First-principles data

Within r²SCAN, Y8TeSeS8 (space group P-1) is found to have a mean distance from Te to its 6 nearest neighbours of 3.018 Å.
Within r²SCAN, MgCa4Te4S (space group Immm) is found to have a mean distance from Te to its 6 nearest neighbours of 3.131 Å.
Within HSE, Mg5SrTe5Se (space group Cm) is found to have a mean distance from Te to its 6 nearest neighbours of 3.023 Å and a mean distance from Se to its 6 nearest neighbours of 2.888 Å.
Y8TeSeS6 (space group Immm) was studied in r²SCAN, where its mean distance from Te to its 6 nearest neighbours equals 3.050 Å.
Within HSE, Sr6Se2Te3S (space group Cm) is found to have a mean distance from Te to its 6 nearest neighbours of 3.293 Å and a mean distance from S to its 6 nearest neighbours of 3.129 Å.
Sn4Cd2Pb2Te7S (space group Cm) was studied in GGA-PBEsol, where its mean distance from Te to its 6 nearest neighbours equals 3.143 Å and its mean distance from S to its 6 nearest neighbours equals 2.956 Å.
Sc2Al2Na4Te3Se5 (space group Cm) was studied in HSE, where its mean distance from Te to its 6 nearest neighbours equals 2.942 Å and its mean distance from Se to its 6 nearest neighbours equals 2.910 Å.
Within HSE, Mg5SrTe2Se4 (space group C2) is found to have a mean distance from Te to its 6 nearest neighbours of 2.970 Å and a mean distance from Se to its 6 nearest neighbours of 2.849 Å.
PbCdSn2Te3Se (space group Pmmm) was studied in GGA-PBEsol, where its mean distance from Te to its 6 nearest neighbours equals 3.116 Å.